DFT results

cubic Cs2TeBr6 [Fm-3m, cubic], lattice parameters set to Cs2TeI6 values by r²SCAN => calculated direct gap Eg,dir 2.744 eV
rhombohedral Cd3SnSeTe3 [R3m, rhombohedral] by LDA => formation enthalpy -0.31 eV atom⁻¹